Computed values

formula	space group	theory	DOS within ~0.4 eV of EF [states/eV per atom]
InB5P3As3	Cm	HSE06	0.092